First-principles data

Formula & Space group & Functional & Remark & Result \\
\hline
TiCo$_{2}$Al$_{3}$ & P4/mmm & DFT (r2SCAN) & - & ρ$_{0λ}$ along c 16.10 10⁻¹⁶ Ω m² \\
MgRuO$_{4}$ & Pnc2 & DFT-PBEsol & without LO-TO splitting & maximum zone-center phonon frequency (no LO-TO splitting) 721 cm^-1 \\
ScRuCoIn & F$\bar{4}$3m & GAM & - & softest optical mode frequency at q = 0 (negative if unstable) 161.5 cm^-1 \\
WPt$_{5}$Al$_{4}$ & P4/mmm & hybrid DFT (HSE06) & - & computed bandgap energy 0.00 eV \\